DFT results

Cs2Sn2O3 (space group I213) | r2SCAN+rVV10 | crystal density 5.18 g cm⁻³ | energy relative to competing phases -47 meV per atom | energy of cohesion 4.06 eV/atom; vs lab value: Cs2Sn2O3 (orthorhombic, Pnma): density = 4.84 g/cm³
KZnP (space group P63/mmc), gap: HSE06, wavelength: 589, thickness: 500 | r2SCAN with independent particles and HSE06's gap | variation of the optical absorption onset with polarisation 1.22 eV | α at λ = 589 nm 2.71 per μm | theoretical maximum solar cell efficiency for a film 500 nm thick 26.3 % | independent-particle electronic dielectric constant 6.75
rock-salt zinc oxide | DFT-r2SCAN | total magnetic moment per atom 0.00 Bohr magnetons per atom; vs lab value: ZnO (P63mc): saturation moment per atom = 0.0045 μB (298 K, defect-induced, 480 nm sputtered oxygen-tuned film; thicker films diamagnetic, SQUID magnetometry)
GeNbS (space group P4/nmm) | r2SCAN+rVV10 | atomic volume 16.2 A^3/atom
CsBa4Au5 (space group Cmcm) | DFT-PBE | total magnetic moment per atom 0.00 Bohr magnetons per atom
Si: the Si(001) surface with 2 O and 4 H added, and 2 Si removed, structure 1caa3c | PBEsol | energy difference ΔE with respect to the starting configuration -5.47 eV
Zr2SnH3 (space group P4/nmm) | DFT-r2SCAN | total magnetic moment per atom 0.00 Bohr magnetons per atom
Ti2CdC MAX phase | r2SCAN+rVV10 | total magnetic moment per atom 0.00 Bohr magnetons per atom